InGa2TeSSe (#8)
functional: MS2
remark: doubtful: it includes the strain energy of another functional's geometry
energy of mixing from InGa2Te2Se and InGa2S2Se in the Cm structure: 7.201 meV/atom